1. hexagonal SnCoHf [#189]: DFT-r2SCAN largest local moment 1.24 μB, μ_0M_s 0.00 T, unsigned degree of spin polarisation at EF 0.00 %, min(E_non-FM) − EFM -73 meV per magnetic atom
2. AuIrO4 [C2/c]: DFT-r2SCAN net magnetization 0.00 μB/atom
3. tetragonal RuY2O5 [#84]: DFT-r2SCAN V/N 13.3 A^3/atom
4. rhombohedral Rh2S3 (rhodium sesquisulfide) [#167], (11-23)-oriented surface: DFT-r2SCAN E_surf 1.22 J m-2
5. WMo2N3 [P63/mcm]: DFT-r2SCAN density ρ 11.54 g/cm^3, cohesive energy (E_coh) 6.00 eV/atom, total density of states (TDOS) at EF 0.339 per eV per atom
6. tetragonal CaF2 (calcium fluoride) [#136]: DFT-r2SCAN shear modulus G 23 GPa, modulus of elasticity in tension 63 GPa; vs experiment: CaF2 (Fm-3m): Young's modulus = 96 GPa; CaF2 (fluorite, Fm-3m): shear modulus = 42.72 GPa (295.5 K, Hill average of single-crystal constants, pulse ultrasonic)
7. monoclinic Zr2GeO6 [#15]: r2SCAN+rVV10 density ρ 6.03 g/cm^3, energy relative to the most stable decomposition products 2 meV per atom, cohesive energy (E_coh) 6.86 eV/atom
8. orthorhombic Co3Mn [#71], (010)-oriented surface: DFT-r2SCAN workfunction 4.59 eV
9. orthorhombic Mo2AlMnCoLi3O8 [#21]: r2SCAN+U ΔEf -2.16 eV/atom
10. tetragonal Co5Mn2Ca [#129]: DFT-r2SCAN (remark: the magnetic order is undecided) net magnetization 1.86 μB/atom
11. monoclinic V2AlBe3O8 [#11]: r2SCAN+U shear modulus G 123 GPa, modulus of elasticity in tension 309 GPa
12. trigonal In2SbAs [#156]: HSE06 with spin-orbit coupling momentum-space separation Δk of the Weyl nodes nearest the Fermi energy from HSE06 0.00 Å⁻¹, log₁₀ of the HSE06 free-electron density n (cm⁻³) at 300 K 18.5